crystal & space group & case & theory & remark & result \\
\hline
hexagonal Rb$_4$KNaSb$_2$ & P-6m2 & - & PET-OMAD-S (machine-learned potential) & - & elastic constant C44 5.98 GPa; Poisson's ratio (Hill average) 0.265; longitudinal speed of sound in a polycrystal 2.615 km/s; transverse speed of sound in a polycrystal 1.479 km/s; elastic Debye temperature 140.2 K \\
tetragonal TiNi$_2$Al$_5$ & I4/mmm & - & PET-OMat-S (machine-learned potential) & - & elastic constant C44 94.87 GPa; Poisson's ratio (Hill average) 0.224; longitudinal speed of sound in a polycrystal 7.263 km/s; transverse speed of sound in a polycrystal 4.334 km/s; elastic Debye temperature 593.7 K \\
rhombohedral Ga$_3$AlBP$_5$ & R3m & - & PET-OMat-S (machine-learned potential) & - & elastic constant C44 47.80 GPa; Poisson's ratio (Hill average) 0.245; Vickers hardness (empirical estimate) 7.948 GPa; longitudinal speed of sound in a polycrystal 6.664 km/s; transverse speed of sound in a polycrystal 3.871 km/s; elastic Debye temperature 479.3 K \\
rhombohedral Ag$_2$CuAl$_4$ & R3m & - & EAM (force field) & doubtful: it relaxed to a cell whose proportions differ from the given one's by over 8% & elastic constant C44 27.79 GPa; Poisson's ratio (Hill average) 0.360; longitudinal speed of sound in a polycrystal 5.125 km/s; transverse speed of sound in a polycrystal 2.397 km/s; elastic Debye temperature 318.5 K \\
HfMoS2Te2 & P-6m2 & - & rev-vdW-DF2 & - & elastic constant C44 10.97 GPa; Poisson's ratio (Hill average) 0.268 \\
LiZrCoSi & F-43m & on the lattice of LiZrIrSi & r2SCAN meta-GGA & - & elastic constant C44 55.65 GPa; largest spin moment on one atom 0.000 μB; Poisson's ratio (Hill average) 0.238; longitudinal speed of sound in a polycrystal 5.567 km/s; transverse speed of sound in a polycrystal 3.263 km/s; elastic Debye temperature 438.6 K \\
tetragonal Fe$_3$Co$_4$Ga & P4/mmm & - & MACE-MPA-0 (machine-learned potential) & - & elastic constant C44 147.4 GPa; Poisson's ratio (Hill average) 0.281; longitudinal speed of sound in a polycrystal 6.439 km/s; transverse speed of sound in a polycrystal 3.557 km/s; elastic Debye temperature 518.8 K \\
CdGa2O4 & P-42m & - & MACE-MPA-0 (machine-learned potential) & - & elastic constant C44 34.31 GPa; Poisson's ratio (Hill average) 0.318 \\
Au3SiTe4 & I-42m & - & PET-OMat-S (machine-learned potential) & - & elastic constant C44 21.36 GPa; Poisson's ratio (Hill average) 0.366; longitudinal speed of sound in a polycrystal 3.050 km/s; transverse speed of sound in a polycrystal 1.401 km/s; elastic Debye temperature 150.7 K \\
tetragonal Cu$_5$Zn$_2$Ga & I4/mmm & - & MACE-MPA-0 (machine-learned potential) & - & elastic constant C44 70.96 GPa; Poisson's ratio (Hill average) 0.353; longitudinal speed of sound in a polycrystal 4.446 km/s; transverse speed of sound in a polycrystal 2.118 km/s; elastic Debye temperature 302.8 K \\
Pt5Pd3 & R-3m & - & EAM (force field) & - & elastic constant C44 57.43 GPa; Poisson's ratio (Hill average) 0.392; longitudinal speed of sound in a polycrystal 4.486 km/s; transverse speed of sound in a polycrystal 1.895 km/s; elastic Debye temperature 259.7 K \\
tetragonal TiCu$_4$ & I4/m & - & PET-OMat-S (machine-learned potential) & - & elastic constant C44 76.57 GPa; Poisson's ratio (Hill average) 0.343; longitudinal speed of sound in a polycrystal 5.028 km/s; transverse speed of sound in a polycrystal 2.456 km/s; elastic Debye temperature 352.4 K \\
rhombohedral BaIn$_2$O$_4$ & R-3m & - & MACE-MPA-0+D3(BJ) (machine-learned potential) & - & elastic constant C44 28.65 GPa; Poisson's ratio (Hill average) 0.394 \\
hexagonal YAlCO & P6$_3$mc & - & SevenNet-l3i5 (machine-learned potential) & - & elastic constant C44 86.57 GPa; Poisson's ratio (Hill average) 0.257; longitudinal speed of sound in a polycrystal 7.710 km/s; transverse speed of sound in a polycrystal 4.410 km/s; elastic Debye temperature 613.3 K \\
tetragonal Ca$_2$AlGaN$_2$ & P4mm & - & SevenNet-0 (machine-learned potential) & - & elastic constant C44 27.02 GPa; Poisson's ratio (Hill average) 0.295; longitudinal speed of sound in a polycrystal 5.638 km/s; transverse speed of sound in a polycrystal 3.037 km/s; elastic Debye temperature 401.1 K \\
tetragonal WCo$_7$ & I4/mmm & - & PET-OMat-S (machine-learned potential) & - & elastic constant C44 160.1 GPa; Poisson's ratio (Hill average) 0.259; longitudinal speed of sound in a polycrystal 5.531 km/s; transverse speed of sound in a polycrystal 3.156 km/s; elastic Debye temperature 465.9 K \\
hexagonal CsAcS$_2$ & P6$_3$/mmc & - & SevenNet-l3i5 (machine-learned potential) & - & elastic constant C44 14.48 GPa; Poisson's ratio (Hill average) 0.264; longitudinal speed of sound in a polycrystal 3.233 km/s; transverse speed of sound in a polycrystal 1.830 km/s; elastic Debye temperature 184.1 K \\
hexagonal LuCu$_5$ & P6/mmm & - & PET-OMat-S (machine-learned potential) & - & elastic constant C44 40.67 GPa; Poisson's ratio (Hill average) 0.328; longitudinal speed of sound in a polycrystal 4.305 km/s; transverse speed of sound in a polycrystal 2.179 km/s; elastic Debye temperature 298.3 K \\
tetragonal In$_2$TiFCl$_4$ & P4/mmm & - & SevenNet-l3i5 (machine-learned potential) & - & elastic constant C44 7.16 GPa; Poisson's ratio (Hill average) 0.286; longitudinal speed of sound in a polycrystal 3.113 km/s; transverse speed of sound in a polycrystal 1.704 km/s; elastic Debye temperature 186.6 K \\
tetragonal Zr$_6$VCrMn$_8$ & I4/mmm & - & PET-OMat-S (machine-learned potential) & - & elastic constant C44 34.92 GPa; Poisson's ratio (Hill average) 0.290; longitudinal speed of sound in a polycrystal 4.728 km/s; transverse speed of sound in a polycrystal 2.571 km/s; elastic Debye temperature 344.3 K \\
Nb3Si4C7 & R3m & - & SevenNet-0 (machine-learned potential) & - & elastic constant C44 46.38 GPa; Poisson's ratio (Hill average) 0.346; longitudinal speed of sound in a polycrystal 7.981 km/s; transverse speed of sound in a polycrystal 3.875 km/s; elastic Debye temperature 565.4 K \\
cubic LiHfCoGe & F-43m & - & HSE06 hybrid DFT & - & elastic constant C44 113.5 GPa; Poisson's ratio (Hill average) 0.243; longitudinal speed of sound in a polycrystal 5.333 km/s; transverse speed of sound in a polycrystal 3.107 km/s; elastic Debye temperature 435.0 K \\
tetragonal Ti$_2$FeCo$_9$ & P4/mmm & - & EAM (force field) & - & elastic constant C44 96.09 GPa; Poisson's ratio (Hill average) 0.350; longitudinal speed of sound in a polycrystal 5.445 km/s; transverse speed of sound in a polycrystal 2.616 km/s; elastic Debye temperature 380.9 K \\
BaMoV2O8 & P-3m1 & - & r2SCAN meta-GGA & - & elastic constant C44 24.71 GPa; largest spin moment on one atom 1.377 μB; Poisson's ratio (Hill average) 0.328; longitudinal speed of sound in a polycrystal 5.169 km/s; transverse speed of sound in a polycrystal 2.615 km/s; elastic Debye temperature 346.6 K \\
tetragonal EuAgTeF & P4/nmm & - & r2SCAN meta-GGA & - & elastic constant C44 27.09 GPa; largest spin moment on one atom 6.843 μB; Poisson's ratio (Hill average) 0.308; longitudinal speed of sound in a polycrystal 3.336 km/s; transverse speed of sound in a polycrystal 1.757 km/s; elastic Debye temperature 207.9 K \\
tetragonal Zr$_2$W$_3$TiC$_6$ & P4mm & - & PET-OMat-S (machine-learned potential) & - & elastic constant C44 128.0 GPa; Poisson's ratio (Hill average) 0.262; longitudinal speed of sound in a polycrystal 6.813 km/s; transverse speed of sound in a polycrystal 3.871 km/s; elastic Debye temperature 572.6 K \\
trigonal Hg$_3$Zn$_3$S$_4$Se$_2$ & P3m1 & - & PET-OMat-S+D3(BJ) (machine-learned potential) & - & elastic constant C44 16.65 GPa; Poisson's ratio (Hill average) 0.353; longitudinal speed of sound in a polycrystal 3.663 km/s; transverse speed of sound in a polycrystal 1.746 km/s; elastic Debye temperature 203.7 K \\
rhombohedral Ta$_3$Cr$_3$Ge$_2$ & R32 & - & PET-OMat-S (machine-learned potential) & - & elastic constant C44 87.82 GPa; Poisson's ratio (Hill average) 0.299; longitudinal speed of sound in a polycrystal 4.925 km/s; transverse speed of sound in a polycrystal 2.638 km/s; elastic Debye temperature 357.7 K \\
trigonal Cd$_4$Zn$_2$Se$_5$Te & P3m1 & - & PET-MAD-S 1.6 (machine-learned potential) & - & elastic constant C44 14.99 GPa; Poisson's ratio (Hill average) 0.338; longitudinal speed of sound in a polycrystal 3.618 km/s; transverse speed of sound in a polycrystal 1.791 km/s; elastic Debye temperature 197.7 K \\
Au2Cu3 & R-3m & - & EAM (force field) & - & elastic constant C44 29.93 GPa; Poisson's ratio (Hill average) 0.402; longitudinal speed of sound in a polycrystal 3.587 km/s; transverse speed of sound in a polycrystal 1.454 km/s; elastic Debye temperature 202.2 K \\
hexagonal CsErS$_2$ & P6$_3$/mmc & - & PET-OMat-S (machine-learned potential) & not the ground state & elastic constant C44 21.45 GPa; Poisson's ratio (Hill average) 0.252; longitudinal speed of sound in a polycrystal 3.779 km/s; transverse speed of sound in a polycrystal 2.177 km/s; elastic Debye temperature 234.9 K \\
rhombohedral V$_6$C$_3$O & R3 & - & PET-OMAD-S (machine-learned potential) & - & elastic constant C44 140.0 GPa; Poisson's ratio (Hill average) 0.300; longitudinal speed of sound in a polycrystal 8.300 km/s; transverse speed of sound in a polycrystal 4.438 km/s; elastic Debye temperature 687.4 K \\